First-principles data

crystal	case	theory	remark	fluorine–sulfur separation in the transition state for the bond that breaks [angstrom]	lower limit on the imaginary-mode frequency νi at the saddle point [cm-1]
adsorbate-free Si0.5Ge0.5(100)-p(2×2) (buckled dimers)	etch step SF6(g) → 2 F (each on 1 Si) + SF4 (on 1 Ge), where the SF4 is held only through its F, with no bond from its S to the surface (SF6 breaking its S-F bond), simulation cell of 1.22 nm²	r2SCAN+rVV10	one random arrangement of the alloy	1.84	415